Computed values

tetragonal AgIn2 in #139, at 0.5 GPa by DFT (PBE) → density of states within about 0.2 eV of the Fermi energy 0.433 states/eV per atom, average v_F 11.50 10⁵ m/s
rhombohedral Si2CGe in #160 by r2SCAN meta-GGA → density of states within about 0.2 eV of the Fermi energy 0.097 states/eV per atom